Compound  Space group  Case  Theory  Remark  Electron band mass [m0]
ordered PbZr0.5Ti0.5O3  R3m, rhombohedral  -3% uniaxial strain along [0001], other dimensions held  AM05  doubtful  1.06
CrO  P42/mmc, tetragonal  -1.6% biaxial strain in the (001) plane  r²SCAN  -  0.89
Na3PO4  I-42m, tetragonal  on the lattice of Na3VO4  RPBE+U  -  0.51
AlInMgO4  Imma, orthorhombic  -2.25% biaxial strain in the (001) plane  PBEsol  -  0.30
Ti3Pb2BaO9  Cmmm, orthorhombic  -  PBE  doubtful  0.67
Ge3Si3N8  Pm  +0.8% biaxial strain in the (010) plane  r²SCAN  -  0.36
ordered Ba0.75Sr0.25Te  Pm-3m, cubic  -  PBEsol  -  0.35
MgLaLuO4  I4mm  -  LDA  -  0.53